Simulation summary

| Crystal | Symmetry | Case | Method | Average lattice thermal conductivity at 300 K from the Boltzmann transport equation with a machine-learned potential [W m⁻¹ K⁻¹] | Largest eigenvalue of the κ_l tensor at 300 K (MLIP + BTE) [W m⁻¹ K⁻¹] | Lowest principal lattice thermal conductivity (LTC) at 300 K from a phonon BTE calculation with a machine learning potential (MLP) [W m⁻¹ K⁻¹] | Ratio of maximum to minimum directional lattice thermal conductivity at 300 K from the Boltzmann transport equation with a machine learning interatomic potential | Average isotopically pure lattice thermal conductivity at 300 K (BTE, machine-learning potential) [W m⁻¹ K⁻¹] | Phonon ⟨Γ/ω⟩ at 300 K (MLIP, BTE) [%] |
|---|---|---|---|---|---|---|---|---|---|
| stannite Cu2ZnSiTe4 | I-42m | temperature: 300 | Boltzmann equation in PET-MAD, on a structure that the potential relaxed and DFT didn't | 10.20 | 10.34 | 9.91 | 1.04 | 10.48 | 0.99 |